First-principles data

## ScCo3B2 (space group P6/mmm)
PBEsol results
DOS within ~0.4 eV of EF: 0.586 states/eV per atom

## A15 niobium-germanium, neutral Ge monovacancy, 32-atom host supercell
PBEsol results
DOS within ~0.4 eV of EF: 1.126 states/eV per atom

## hafnium niobium aluminum carbide (HfNbAlC) (space group P-3m1, No. 164), P substituting for C (next to 6 Nb), 1 of 8 replaced
PBEsol results
DOS within ~0.4 eV of EF: 0.382 states/eV per atom

## niobium chromium phosphide (NbCrP) (space group Pnma, No. 62)
PBE+rVV10L results
DOS within ~0.4 eV of EF: 0.779 states/eV per atom
spin polarization near EF: 17.94 %
largest local magnetic moment (spin contribution): 1.405 μB

## SnGeCSi9 (space group Cm), Co substituting for Si (site 6 of 9), 5.56% Co
PBE results
DOS within ~0.4 eV of EF: 0.226 states/eV per atom

## tantalum trialuminide (space group Cmmm, No. 65), Nb substituting for Ta, 1 of 9 replaced
r2SCAN results
DOS within ~0.4 eV of EF: 0.445 states/eV per atom

## TiMoS3Se (space group P3m1, No. 156), neutral antisite Se on the S sublattice (site 2 of 3), 24-atom host supercell
GFN1-xTB (tight binding) results
remark: doubtful: it relaxed to a cell whose proportions differ from the given one's by over 8%
DOS within ~0.4 eV of EF: 0.605 states/eV per atom

## C15 ZrV2 (space group Fd-3m)
r2SCAN results
DOS within ~0.4 eV of EF: 1.804 states/eV per atom

## 1T-tantalum disulfide (space group P-3m1, No. 164)
r2SCAN+D3(BJ) results
DOS within ~0.4 eV of EF: 0.446 states/eV per atom

## MnNiP (space group P-62m)
LDA results
DOS within ~0.4 eV of EF: 0.663 states/eV per atom
spin polarization near EF: -40.01 %
largest local magnetic moment (spin contribution): 2.671 μB

## WMoN2 (space group P63/mmc)
PBE results
remark: doubtful: the average over energy may be far from the value at the Fermi level itself, and can even change the other way
DOS within ~0.4 eV of EF: 0.387 states/eV per atom

## TiMo2SiC4 (space group P3m1), neutral C vacancy (site 6 of 8), 48-atom cell
r2SCAN results
DOS within ~0.4 eV of EF: 0.451 states/eV per atom